Simulation summary

hexagonal vanadium mononitride in P6̄m2, Ca_V center | PBEsol on r²SCAN geometries (remark: not checked against measurements; a structure wasn't relaxed in its final electronic state) | Ca impurity formation energy, referenced to bulk Ca and bulk V 4.99 eV
the aqueous reaction CH3C(O)OOH + Si(OH)3(SiH2F) → CH3COOH + Si(OH)3(OSiH2F), undissociated molecules at 1 mol/L in pure water, no explicit solvent | ωB97M-V/SMD//B3LYP-D4 (remark: checked against only a few measurements) | free energy of reaction ΔG_r (T = 25 °C) -585.5 kJ mol⁻¹ | electronic energy of reaction -595.0 kJ mol⁻¹
monoclinic arsenic selenide in P2₁/c, Te_Se center, 2-fold As-coordinated 4e site, d_avg = 2.45 Å, each μ fixed at its elemental-phase value | rev-vdW-DF2 with HSE06 band edges (remark: not checked against measurements) | midgap formation energy 0.20 eV | energetically most favorable charge state, Fermi level halfway between VBM and CBM 0.00 e
Si dangling bond back-bonded to three Si atoms near the Al₂O₃/Si(001) interface, 0.5 Å into the Si from interface 2, the lower (001) face of Si against Al2O3, total charge 0, reaction: Si-H → H in one of that atom's back bonds | r2SCAN meta-GGA (remark: one path at one site in one model; only H's modes are counted; the same calculation in HSE06 missed its lab check) | zero-point vibrational energy (ZPVE) correction to the forward barrier height, with H -0.045 eV | ZPE correction to the forward barrier (D) -0.032 eV | ΔZPE of the reverse barrier with hydrogen -0.026 eV | change in reverse barrier height due to zero-point energy, D case -0.019 eV | ZPE correction to ΔE_rxn with ordinary hydrogen (protium) -0.019 eV | ZPE correction to the reaction energy (D) -0.013 eV